{"compound": "tantalum vanadium molybdenum oxide (TaVMo2O11)", "space_group": "R3m, no. 160", "system": "2D slab, 1-layer", "method": "HSE06+D3", "average nearest-neighbor distance [Å]": 1.760, "vertical distance between the top and bottom atoms [Å]": 8.960, "lattice parameter a [Å]": 5.518}
{"compound": "barium copper silicide (Ba3Cu2Si4)", "space_group": "C2/m, no. 12", "method": "PET-OMat-S (machine-learned potential)", "Voigt–Reuss–Hill shear modulus [GPa]": 31.02, "E_Hill [GPa]": 77.07, "ν_VRH": 0.242, "longitudinal sound velocity v_l (polycrystalline) [km/s]": 4.394, "transverse sound velocity v_t of the polycrystalline aggregate [km/s]": 2.563, "Debye temperature from elastic wave velocities [K]": 287.7}
{"compound": "Ni-Ag-Al compound NiAg2Al5", "space_group": "R3m, no. 160", "system": "(11-20) facet, slab thickness = 4.3 Å", "method": "HSE12", "remark": "doubtful: the cells may differ in a second way, such as a distortion that only some of them made, so their differences needn't come from the stated change", "near-Fermi-level density of states (DOS, window half-width ≈ 0.2 eV) [states/eV per atom]": 0.242}
{"compound": "palladium boride (Pd2B)", "space_group": "Pnnm, no. 58", "system": "(110) facet, slab thickness = 3.5 Å", "method": "r2SCAN+SOC", "computed band-gap energy [eV]": 0.00}
{"compound": "cubic In2Ge2O7", "system": "Sr_In, 1 out of 8", "lab value": "undoped In2Ge2O7 (C2/m): band gap 4.43 eV", "method": "HSE06", "remark": "doubtful: the cell isn't fully relaxed", "computed maximum bandgap in the neighbourhood of the Fermi energy [eV]": 2.841, "computed occupied-unoccupied gap [eV]": 0.000, "M_tot per cell [μB]": 1, "largest local magnetic moment (spin contribution) [μB]": 0.113}
{"compound": "CoPd2PtSe6", "space_group": "R-3", "method": "PET-OMat-S (machine-learned potential)", "formation energy per atom [eV per atom]": -0.24}
{"compound": "Zr5N5O2", "space_group": "C2/m, no. 12", "system": "neutral Va_N (5-fold site), 36-atom simulation cell, with respect to the elemental phases", "method": "PBEsol", "energy of formation [eV]": 3.35}
{"compound": "RhGa3", "space_group": "P42/mnm", "method": "N12", "near-Fermi-level density of states (DOS, window half-width ≈ 0.4 eV) [states/eV per atom]": 0.240}